Calculated properties

compound  symmetry  system  method  remark  density of states within about 0.4 eV of the Fermi level [states/eV per atom]
RuNiAl2  Fm-3m  v_Ru⁰ defect, 32-atom cell  LDA (VWN)  -  0.339
C15 YIr2  -  Ir_Y⁰ defect, 24-atom cell  LAK  -  0.753
ordered Ta0.4Nb0.6N  P-6m2  v_Nb⁰ defect (site 1 of 2), 40-atom cell  GGA-PBEsol  -  0.234
AlVC2  P3m1  under +2% of biaxial strain in the (0001) plane (on the ordered crystal's own axes)  GGA-PBE  -  0.351
CaIn  I4/mmm  In_Ca⁰ defect (12-fold site), 32-atom cell  vdW-DF-cx  -  0.467
ordered Hf0.8Zr0.2N  R-3m  v_Hf⁰ defect (site 1 of 2), 30-atom cell  GGA-PBE  -  0.257
epsilon-Ag3Sn  Pmmn  -  GGA-PBEsol  -  0.260
Co2Al3  C2/m  Fe_Co defect, 25% Fe  GGA-PBE  -  0.605
CoPt2NiSi4  Pm  Ag_Pt defect (next to 2 Co, 2 Pt and 6 Si), under +0.5% of biaxial strain in the (001) plane (on the ordered crystal's own axes), 12.5% Ag  rev-vdW-DF2  -  0.289
ordered Si2.5Ge0.5C2  Cm  N_C defect (site 4 of 4), 8.33% N  DFT-LDA  -  0.126
TaWS2Se2  P3m1  Sb_S defect (next to 3 Ta), 1 in 8  PBE+D3(BJ)  doubtful: the average over energy may be far from the value at the Fermi level itself, and can even change the other way  0.357
orthorhombic NiGe  Pnma  -  GGA-PBEsol  -  0.309